HSE predicts that Co substituting for Fe (next to 7 Al and 3 Fe) in LaFe5Al7 [C2] (1 in 10) has a density of states N(E) averaged over approximately E_F ± 0.4 eV of 0.293 states/eV per atom, an electron spin polarization in an energy window around E_F of -25.52 %, a total magnetic moment per cell of 24.35 μ_B and a largest local spin magnetic moment μ_spin of 3.022 μ_B.